First-principles data

At the rev-vdW-DF2 level, the elementary step SiCl₄* → SiCl₃* + Cl* on RuSi(110) (CsCl structure, Ru/Si termination) precovered with 14.4 Si nm⁻² (supercell area of 0.97 nm²) (remark: not checked against measurements; the surface itself rearranges) shows a ΔrE for separately adsorbed species of -0.73 eV.